Sn4Se5S3 (Cm) by MACE-MPA-0+D3(BJ) (machine-learned potential) -> G_Hill 19.86 GPa, Hill Young's modulus EH 49.04 GPa, VRH Poisson's ratio 0.234
cubic Ba2ZrTiO6 (Fm-3m, No. 225), +0.5% uniaxial strain along [001] by rigid-ion Morse (force field) -> strain energy 0.194 meV atom⁻¹, uniaxial normal stress (compression negative) 0.897 GPa